Simulation summary

| crystal | system | functional | remark | result |
|---|---|---|---|---|
| α-cristobalite SiO2(101) with 4.9 Si-CH3 per nm² | etch step (*O)3Si(CH3) + HF(g) + NH3(g) → (*O)2SiF(CH3) + *OH + NH3(g) (HF breaking the Si-O back bond, with NH3 as the proton's relay), 1.63 nm² cell | HSE06-D3(BJ)//r2SCAN+rVV10 with a ωB97M-V cluster correction | not checked against measurements | co-adsorption energy of the two reactant molecules (negative if bound) -0.90 eV; reaction energy ΔE_r (free reactants → free products) 0.08 eV; reaction energy before product desorption (relative to isolated reactants) -0.08 eV |
| Si3N4(0001) (β phase) covered by NH2 at 6.0 per nm² and NH at 6.0 per nm² | etch step (*N)2(*NH)SiF + HF(g) + H2O(g) → (*N)2SiF2···*NH2 + H2O(g) (HF adding across the Si-N back bond (to *NH), with H2O as the proton's relay), A = 1.50 nm² per surface cell | HSE06-D3(BJ)//r2SCAN+rVV10 | not checked against measurements | co-adsorption energy of both molecules before reaction (negative if bound) -1.31 eV; reaction energy ΔE = E(separated products) − E(separated reactants) 0.22 eV; ΔE from separated reactants to adsorbed products, prior to desorption -0.36 eV; energy of the desorbed gaseous product relative to its adsorbed state 0.58 eV |
| Ge(100)-(2×1), with one SH and one H on each dimer, and every SH on the same side of the row | etch step (*Ge)2(*GeH)Ge(SH) + H2O(g) + H2O(g) → (*Ge)2(*GeH)Ge(OH) + H2O(g) + H2S(g) (H2O replacing SH, with a second H2O as the proton's relay), at a site where one Ge atom starts bonded to S at 2.26, Ge at 2.45, Ge at 2.46, Ge at 2.50 Å, 1.28 nm² cell | HSE06-D3(BJ)//r2SCAN+rVV10 | not checked against measurements | co-adsorption energy of both molecules before reaction (negative if bound) -0.96 eV; reaction energy ΔE = E(separated products) − E(separated reactants) 0.63 eV; lowest reaction energy found among the sites, separated reactants to separated products 0.57 eV; ΔE from separated reactants to adsorbed products, prior to desorption 0.28 eV; energy change on desorption of both gaseous products 0.35 eV |
| amorphous HfO2 with 6.7 OH per nm² | etch step *Hf + *OH + HF(g) + NH3(g) → *Hf-F + H2O(g) + NH3(g) (HF turning OH into H2O, with NH3 as the proton's relay), 1.19 nm² cell | HSE06-D3(BJ)//r2SCAN+rVV10 | not checked against measurements; one patch of a glass that a learned potential made | co-adsorption energy of both molecules before reaction (negative if bound) -1.49 eV; reaction energy ΔE = E(separated products) − E(separated reactants) 0.38 eV; lowest reaction energy found among the sites, separated reactants to separated products -0.72 eV |